Computed values

DD-RSH-CAM predicts that Al on Mo's site in 3R-MoS2 (space group R3m) has a distance between Al and its nearest neighbor S in the 0 charge state of 2.39 Å, an aluminum displacement from the lattice site in the 0 charge state of 0.01 Å, a distance between Al and its nearest neighbor S in the -1 charge state of 2.38 Å, an aluminum displacement from the lattice site in the -1 charge state of 0.01 Å, a distance between Al and its nearest neighbor S in the -3 charge state of 2.37 Å and an aluminum displacement from the lattice site in the -3 charge state of 0.00 Å.